First-principles data

Co3RuGeSi3 (#146); DFT-PBEsol; cell parameter a 6.351 Å; cell length c 7.927 Å; crystal density 7.821 g/cc; average nearest-neighbour interatomic distance 2.328 Å; shortest Si–neighbor distance in the first coordination shell 2.317 Å; longest Si–neighbour distance in the first coordination sphere 2.878 Å
Si2CGe (#160); DFT-PBE; cell parameter a 3.458 Å; cell length c 17.86 Å; crystal density 3.793 g/cc; average nearest-neighbour interatomic distance 2.045 Å; shortest C–neighbor distance in the first coordination shell 1.915 Å; longest C–neighbour distance in the first coordination sphere 2.068 Å
MgCd3Se2Te2 (P3m1); DFT-PBE; cell parameter a 4.507 Å; cell length c 14.68 Å; crystal density 4.981 g/cc; average nearest-neighbour interatomic distance 2.737 Å
HfCoFeSi2 (#57); DFT-PBE; cell parameter a 7.387 Å; b 6.964 Å; cell length c 5.064 Å